Calculated properties

According to r2SCAN meta-GGA, interstitial F in monoclinic HfO2 (P21/c) (net spin 1 μB at charge 0 and 0 μB at charge -1, in a metastable form at charge -1) has a mass-weighted displacement ΔQ between the charge states (0/-1) of 3.91 amu^½ Å and a largest displacement of an atom between the charge states (0/-1) of 0.32 Å.

At the HISS level, a substitutional silver impurity at the silicon site in beta-Si3N4 (P6_3/m, No. 176) (μ_tot(q = 0) = 3 μB, μ_tot(q = -1) = 2 μB) shows a mass-weighted displacement ΔQ between the charge states (0/-1) of 0.91 amu^½ Å and a largest displacement of an atom between the charge states (0/-1) of 0.08 Å.